Simulation summary

| crystal | symmetry | method | bulk modulus K [GPa] |
|---|---|---|---|
| Ca7O10Sc2 | #2 | r2SCAN | 118 |
| Hf4Pd7Zn4 | #215 | r2SCAN | 151 |
| KSbTe2 | #166 | r2SCAN | 29 |
| Ca2La3Si3 | P63/mcm | PBEsol | 51 |
| Ca3Ga2O12Sn3 | #142 | r2SCAN | 127 |
| Al3C3Y | #61 | r2SCAN | 167 |
| BFe4Ge2 | #140 | r2SCAN | 111 |
| GaNi2Si | #123 | r2SCAN | 181 |